4H-SiC, N–O complex (N(C)–Oᵢ), 4H polytype, charge +1, Cs symmetry, atom: the defect's N, with 4 Si and 1 O as neighbours; r²SCAN; Einstein frequency along the stiffest axis (all other atoms fixed): 728 cm^-1; single-atom vibrational frequency along the axis of intermediate stiffness with all other atoms frozen: 705 cm^-1; lowest vibrational wavenumber from the single-atom partial Hessian (all other atoms frozen): 518 cm^-1